At the DFT-PBEsol level, ScNi2Sb [Fm-3m] shows a formation energy per atom of -0.58 eV/atom.
At the PET-OMat-S (machine-learned potential) level, CuSnNS [R-3m] shows a formation energy per atom of 0.05 eV/atom.
At the DFT-r2SCAN level, NbAu2 [P6/mmm] shows a formation energy per atom of -0.17 eV/atom.
At the RPA@r2SCAN level, Sr2MnNbO6 [Fm-3m] shows a formation energy per atom of -2.91 eV/atom.
At the DFT-HSE06 level, HgCd3TeSe3 [R3m] shows a formation energy per atom of -0.60 eV/atom.
At the vdW-DF-C09 level, Hf3Zr3PdSb2 [P-62m] (remark: doubtful: it includes the strain energy of another functional's geometry) shows a formation energy per atom of -0.61 eV/atom.
At the MACE-MPA-0 (machine-learned potential) level, Ta6Bi2P [P-62m] shows a formation energy per atom of 0.01 eV/atom.
According to DFT-PBEsol, Ge3Sn3C4 [R3m] has a formation energy per atom of 0.87 eV/atom.